With PET-MAD-S 1.6 (machine-learned potential), we obtain for SnGe5 (tin germanide) (Imm2) (ε_biax = +3% in the (010) plane) (remark: without LO-TO splitting) a highest optical phonon frequency at Γ of 268 cm^-1.
With PBEsol, we obtain for ordered Sr0.25Ca0.75O2 (P2) a calculated electronic band gap of 2.97 eV.
Calculations on GaInS3 (Cmc21) with r²SCAN+rVV10 (remark: doubtful: it includes the strain energy of another functional's geometry) yield an E_form of -0.85 eV/atom.
Calculations on ordered In0.4Ga0.2Al0.4Sb (R3m) with r²SCAN+D3(BJ)-ATM (remark: doubtful: the gap is so narrow that the bands may be inverted) yield a directionally averaged hole effective mass (harmonic mean) of 0.106 m0.